Simulation summary

YP5 (yttrium pentaphosphide) (No. 11), (10-1) surface, top layer 2 P, then YP2 | r2SCAN meta-GGA | surface energy: 0.92 J/m²
PbTi2O5 (Pmmn), (011) surface, ending in O over Pb, from the bulk band edges | HSE06 hybrid DFT | electron affinity: 2.62 eV
ScIn(BO3)2 (R-3), Be on B's site, in the growth that favours it most | r²SCAN with HSE06 band edges (remark: further charges may be stable) | formation energy with Fermi level at valence band top (charge +1): 2.64 eV | formation energy with Fermi level at valence band top (charge 0): 2.20 eV | formation energy with Fermi level at valence band top (charge -1): 3.66 eV
half-Heusler AlLiSi, (311) surface, top layer half a plane of Si, then Al | r2SCAN meta-GGA | work function: 4.24 eV
OSZn2 (No. 122), (101) surface, top layer half a plane of Zn, then S, from the bulk band edges | HSE06 hybrid DFT | ionization potential: 6.81 eV
Ni2Zn20Zr (No. 227), La in dilute solid solution | r2SCAN meta-GGA (remark: it replaces Zr) | heat of solution at saturation: 1.76 eV | change of volume: 18.3 Å³ per solute atom
Pb2O3 (dilead trioxide) (No. 148), H interstitial (H_i), equilibrated with the crystal's decomposition phases | r²SCAN+rVV10 with HSE06 band edges (remark: further charges may be stable) | formation energy with Fermi level in mid gap: 0.68 eV
In2SeTe2 (No. 9), N substitutional on Te (N_Te), on the 4a site, fractional coordinates 0.15, 0.28, 0.9 | r²SCAN+rVV10 with HSE06 band edges (remark: further charges may be stable) | transition level above valence band (0/-1): 0.23 eV | transition level below conduction band (0/-1): 1.45 eV